Simulation summary

## the reaction SiH2Cl2* → SiH2Cl* + Cl* on Si-terminated IrSi(011) (axes b < a < c) precovered with 5.1 F per nm², 1.57 nm² cell
optB88-vdW//rev-vdW-DF2 results
remark: the same calculation in rev-vdW-DF2 missed its lab check on clean surfaces' barriers; only an estimate, as no saddle converged; the clean surface's value is doubtful; it binds differently on the clean surface
energy of the transition state less that on the clean surface, both relative to the gas: 0.58 eV

## (001)-oriented silicon with a clean 2×1 surface, reaction B(CH3)3(g) → B(CH3)2* + CH3* (dissociative adsorption; the two halves go to the two atoms of one dimer) at whichever two nearby dimer atoms give the lowest path (bare Si and bare Si), in-plane supercell area of 2.36 nm²
r²SCAN+rVV10 results
zero-point correction to the activation barrier (from the adsorbed state): -0.01 eV
zero-point correction to the transition-state energy (relative to the separated reactants): 0.02 eV
zero-point correction to the adsorption energy before reaction: 0.03 eV
zero-point correction to the reaction energy (from the separated reactants to the product): 0.02 eV

## I41/amd TiO2 (anatase) as a freestanding (101) slab 6 cation layers thick, p(2×1), clean surfaces, 1 substitutional Ta at Ti sites with 1 N at O sites per 39 Å² cell, dopants in the second cation layer from the surface
r²SCAN+rVV10 results
remark: not checked against measurements
mean effective coordination number of Ta: 5.8
mean bond length of Ta: 1.977 Å
mean Bader charge of Ta: 2.90 e
mean number of cations bound to N: 3
mean bond length of N: 1.920 Å
mean Bader charge of N: -1.40 e

## interstitial O near the interface of amorphous HfO2 on monolayer WS2, 0.3 Å into the monolayer WS2 from interface 1, bonded to 3 Hf at charge +1, bonded to 3 Hf at charge -2
HSE06+D3(BJ) results
remark: one site in one model; a metastable level; its depth differs with its charge; this method missed its lab check
transition level above valence band of monolayer WS2 (-1/-2): 0.24 eV
transition level below conduction band of monolayer WS2 (-1/-2): 1.83 eV
transition level above valence band of amorphous HfO2 (-1/-2): 1.51 eV
transition level below conduction band of amorphous HfO2 (-1/-2): 4.05 eV

## zinc-blende ZnSe in F-43m, no. 216, B_Se, RTA at 300 K, q = -1, S = 2/2, n_def = 1×10²⁰ cm⁻³, without phonon–carrier scattering
PBEsol (partly with r²SCAN force constants) + T-matrix and Boltzmann transport results
remark: the same calculation in r2SCAN missed its lab check on dopants that give free carriers; the defect's scattering is probably a little low; leaves out scattering by the defect's spin or reorientation; from a small supercell, whose images affect the defect strongly
phonon frequency (below which 50% of the heat is carried): 1.1 THz
phonon mean free path (below which 50% of the heat is carried): 180 nm

## GdScO3 with the perovskite structure, coherent (110) layer, biaxial misfit strain um = +2%, single Pnma domain, pseudo-cubic axes ordered a ≤ b, strain-clamped response at 0 K
LDA results
remark: not checked against measurements
mean static permittivity: 23.8
static permittivity normal to the film: 23.4
static permittivity along a: 22.0
static permittivity along b: 22.0
static permittivity along c: 27.4

## Ir(111), with a quarter layer of O in fcc hollows (2×2), band of the C-C stretch of CH bonded to two C and Pt (mixed with the bend of CH bonded to two C and Pt; the higher in wavenumber of 2 such; one mode per cell) at the reacting site after the step Pt(MeCp)Me3 → C9H15Pt* + H* (Pt(MeCp)Me3 dissociates at a C-H bond of the ring's methyl), 1.0 nm² cell
PBEsol results
remark: the product may have lower forms
mean length of the stretching bonds: 1.408 Å

## Cl diffusion along the Σ5 (310)[001] symmetric tilt grain boundary in fcc Cu
PBEsol results
remark: the same calculation in r2SCAN missed its lab check
migration barrier of the pair of substitutional Cl and a vacancy on Cu sites (along [001]): 1.06 eV
migration barrier of the pair of substitutional Cl and a vacancy on Cu sites (along [1-30]): 1.30 eV
migration barrier of the Cl interstitial or interstitialcy (along [001]): 0.58 eV
migration barrier of the Cl interstitial or interstitialcy (along [1-30]): 1.04 eV

## beta-Ga2O3 in C2/m, Li on Ga's site next to Sn on Ga's site, charge +1, spin 1, on the Ga site with 4 O at a mean 1.84 Å and the Ga site with 6 O at a mean 2.00 Å, about Cs symmetry, nucleus: Ga with 4 O at 1.81 to 1.89 Å, 1.89 Å from the atom with the most spin, mean of 2 alike
r²SCAN on HSE06 geometries results
remark: the isotropic part lacks core polarization; in a test radical the isotropic part was over 25% off the all-electron value
isotropic ⁶⁹Ga hyperfine coupling a: -41.1 MHz
axial ⁶⁹Ga hyperfine coupling b (A∥ = a + 2b): 0.68 MHz

## Ruddlesden-Popper Sr5Hf4O13, stress-free, space group Cmc21, the ideal Ruddlesden-Popper cell's axes a ≤ b, single domain at 0 K and fixed strain
r²SCAN+rVV10 with PBEsol's Born charges and ε∞ results
remark: not checked against measurements
static permittivity along a: 27.3
static permittivity along b: 27.3
static permittivity along c: 20.4

## sphalerite-structure GaN:(Zn,Sn) with 12.5 at.% Zn and 12.5 at.% Sn relative to all cations, fully relaxed, single Ga36Zn6Sn6N48 SQS
r²SCAN+rVV10 results
remark: the same calculation in HSE06 missed its lab check
computed band gap (counting any defect levels): 1.06 eV

## otherwise chlorine-covered germanium (001)-(2×1) surface, reaction NH3(g) → NH2* + H* (dissociative adsorption) at the two atoms of one dimer (bare Ge and bare Ge), A = 2.56 nm² per surface cell
r²SCAN+rVV10 results
remark: not checked against measurements
adsorption energy before reaction (negative if bound): -1.85 eV
reaction energy (from the separated reactants to the product): -1.29 eV

## clean InAs (111)B substrate with the (2×2) surface structure, reaction H2O(g) → OH* + H* (dissociative adsorption) at two atoms of one trimer (bare As and bare As), A = 1.92 nm² per surface cell
transition-state theory on rev-vdW-DF2//r²SCAN+rVV10 results
remark: r2SCAN+rVV10 missed its lab check on barriers
log10 of the rate of crossing the barrier in s⁻¹ (from the gas at 1 Torr, per free site, 400 °C): -5.7
log10 of the rate of crossing the barrier in s⁻¹ (from the gas at 1 Torr, per free site, 550 °C): -4.1
log10 of the rate of crossing the barrier in s⁻¹ (from the gas at 1 Torr, per free site, 700 °C): -3.0

## supported Nb4 cluster on low-cristobalite SiO2(101) covered with OSiMe3 at 2.4 groups/nm² and OH at 2.4 groups/nm², lowest total energy among the structures sampled, no cluster-surface reaction
r²SCAN+rVV10 results
remark: this method missed its lab check; may include a change of the surface itself; an atom lies within the surface; rests on an intact structure that is metastable against reacting with the surface
energy per atom relative to the bulk metal: 3.21 eV
binding energy per atom against free atoms (positive if bound): 3.55 eV
energy to split into adsorbed clusters of 2 and 2 atoms: 4.09 eV

## amorphous InGaZnO4 (cooled at 3 K/ps), O atom (neighbours Ga at 1.82 Å (which has 4 O), Ga at 1.83 Å (4 O), Zn at 2.00 Å (4 O)), defect-free, quenched sample 7, 1 eV broadening, energy scale calibrated to ZnO's measured peak
r²SCAN with a full core hole results
remark: such values missed their lab check; a learned potential made the glass
onset of the O K-edge absorption (where the cross-section reaches 0.25 Mb): 532.55 eV
centroid of the O K-edge absorption (over 528 to 548 eV): 538.92 eV
peak energy of the O K-edge absorption (1st of 2 peaks): 535.6 eV
peak energy of the O K-edge absorption (2nd of 2 peaks): 537.9 eV

## aluminium nitride in P63mc, no. 186, ordered O-for-N substitution (1 per 8 N sites), neutral wurtzite-based Al8N7O cell of symmetry P1, uniaxial tensile stress along [0001], transverse and shear stresses relaxed
r2SCAN results
remark: not checked against measurements; the cell distorts with no load, and only one orientation of that was followed; a metastable form, as the cell has a lower one with no load; earlier instabilities weren't tested; the crystal gives way abruptly
ideal tensile strength (first peak of the true stress): 36.4 GPa
engineering tensile strain at the peak stress: 13.6 %

## reaction Rh(acac)(cod)* + O* → Rh(cod)* + CH3C(O)2CHC(CH3)O* on Rh(111) precovered with 7.6 O per nm², 1.57 nm² cell, acac: acetylacetonate, cod: 1,5-cyclooctadiene
harmonic transition-state theory on RPBE//rev-vdW-DF2 results
remark: the layer rearranges into a higher form than its reference, and a lower one may exist; the layer has a lower arrangement that the search missed; the barrier may be too high, as the path starts above the reactants' lowest state; the search may have missed a lower arrangement of the layer; the barrier may be too low, as DFT didn't follow the whole path; DFT didn't follow the whole path; may be too fast, as any rise to the separated fragments isn't counted
log10 of the forward rate constant in s⁻¹ (200 °C, per site at unit coverages): -10.4
log10 of the forward rate constant in s⁻¹ (300 °C, per site at unit coverages): -6.5
log10 of the forward rate constant in s⁻¹ (400 °C, per site at unit coverages): -3.8

## wurtzite GaN in P63mc, B on Ga's site next to Mn on Ga's site, charge 0, C1 symmetry, local vibrational mode: the 2nd highest of 9
r2SCAN results
remark: may lie within the host's longitudinal optical band
share of the mode's kinetic energy (on the defect's B): 0.36
share of the mode's kinetic energy (on an N 1.68 Å from the defect's B): 0.16
share of the mode's kinetic energy (on an N 1.66 Å from the defect's B): 0.08
share of the mode's kinetic energy (on an N 1.62 Å from the defect's B): 0.08
angle of the motion from the c axis (for the defect's B): 77 degrees

## wurtzite beryllia in P63mc, no. 186, (Li_Be + Li_Be) complex, charge-state-specific ground-state geometry
DD-r²SCAN results
remark: its two charges lie on unlike sites or axes; not checked against measurements
transition level above valence band (0/-1): 1.74 eV
pressure coefficient of the transition level's height above the valence band (0/-1): -7 meV/GPa
pressure coefficient of the transition level's depth below the conduction band (0/-1): 58 meV/GPa

## reaction Si3H8* → SiH3SiH2* + SiH3* on Ni/Si-terminated NiSi(111) precovered with 1.9 dmap per nm², 1.54 nm² cell, dmap: 1-dimethylamino-2-propoxide
rev-vdW-DF2 results
remark: this method missed its lab check on clean surfaces' barriers; an adsorbed state may be short-lived; it may split as it lands; the layer has a lower arrangement that the search missed; getting through the layer probably has a higher barrier; only an estimate, as no saddle converged
activation barrier from the adsorbed reactant: 0.57 eV

## clean Ru(0001) surface, band of the rock of CH2 bonded to C and two Ru (mixed with the wag of CH2 bonded to C and two Ru; twist of CH2 bonded to C and two Ru; the highest in wavenumber of 3 such; one mode per cell) at the reacting site after the step Et* → CH2=CH2* + H* (earlier: Et is adsorbed alone), in-plane cell area of 1.0 nm²
PBEsol results
remark: such values missed their lab check in r2SCAN+rVV10; the product may have lower forms
harmonic wavenumber: 1102 cm-1

## gas-phase abstraction Ir(CH3NC(CH3)NCH3)(CO)2 + CH3 → Ir(CH3NC(CH2)NCH3)(CO)2 + CH4, Me-amd: N,N'-dimethylacetamidinate
ωB97X-D3(BJ) results
C-H distance (reacting bond in the first reactant): 1.10 Å
C-H Mayer bond order (reacting bond in the first reactant): 0.94
Hirshfeld charge on the Ir in the first reactant: 0.06 e
Hirshfeld charge on the C at the reaction site in the first reactant: -0.10 e

## surface reaction Si3H8_ads → SiH3SiH2SiH2_ads + H_ads on Ti5Si3(0001), Si/Ti termination
rev-vdW-DF2 results
remark: this method missed its lab check; the program warned about an electronic state; it probably has a faster way to split
activation barrier from the adsorbed reactant: 0.27 eV
energy of the transition state relative to the gas-phase reactant: -2.37 eV

## Al-O bond breaking by H2O2(aq), without O-O scission, in Al2O3 modeled as an Al(OH)2(H2O)-OAl(OH)2(H2O) cluster, extra explicit waters: 3, etchant: 1 M, path: new group binds to the metal first
PBE0-D3(BJ)/SMD//B3LYP-D4 results
remark: this method missed its lab check; the change with temperature is unreliable; the metal has fewer neighbors than in many solids, so may react far more easily than its film; the metal may hold too few waters; ωB97M-V's barriers on metals are below measured ones; forms with a further bridge, which can be much lower, were left out
log10 of the Eyring rate per bond in s⁻¹ (80 °C, 1 mol/L of etchant): 5.1